HSE06-D3(BJ)//r2SCAN+rVV10 with a CCSD(T) cluster correction gives the etch step (*Si)SiF3 + F(g) → *Si• + SiF4(g) (F• breaking the last Si-Si back bond; once the site has reacted with 2 F2) on Si0.5Ge0.5(100) 2×1 with a single F bonded to each dimer atom (initial bonded neighbors of one Si at the site: F 1.56 Å, F 1.58 Å, F 1.59 Å, Si 2.34 Å, 1.22 nm² slab cell) (remark: not checked against measurements; its electronic state is in doubt; one random arrangement of the alloy) a reaction energy to the adsorbed products, referenced to the separated reactants, excluding desorption of -4.78 eV.